Simulation summary

Compound, Case, Theory, Remark, Result
"(2×2)-O/Ru(0001) (0.25 ML, hcp hollow)", "C atom (bonded to 3 H and C; one of 3 alike) of intact adsorbed tBuCOOH, surface coverage 0.99 nm⁻²", RPBE ΔSCF on r²SCAN+rVV10 geometries, "its lab check passed, but had no case like this; the hole is probably overscreened in this small cell; a charge-transfer final state, so the main line may lie higher", "C 1s core-level binding energy (CLBE, Fermi-level reference, aligned to one measured peak) 285.50 eV"
clean amorphous InGaZnO4, "C atom (bonded to 3 H and N; one of 10 alike) of intact adsorbed Ta(NMe2)5, surface coverage 0.86 nm⁻²", PBEsol ΔSCF on r²SCAN+rVV10 geometries, "its lab check passed, but had no case like this; one small patch, and a learned potential made the glass; partly dissociated, with a bond stretched by over 18%; at best metastable, as a reacted form is lower; a bond of the surface opens", "C 1s core ionization energy (relative to the vacuum level of the surface with no adsorbate, calibrated using one experimental peak) 291.13 eV"